First-principles data

When a surface Al atom (bonded to F and 3 O; 1.6 Å below the adsorbate-free surface's top heavy atom) beside intact adsorbed NH3 on amorphous Al2O3 with 7.2 F per nm² (coverage 0.90 per nm²) is calculated with r²SCAN+rVV10 (remark: one small patch, and a learned potential made the glass; the surface is metastable, as it has a lower form; a bond of the surface opens), the interatomic distance between bonded Al and F atoms is 1.65 Å, the shortest Al–O bond is 1.76 Å and the d_max(Al–O) is 1.85 Å.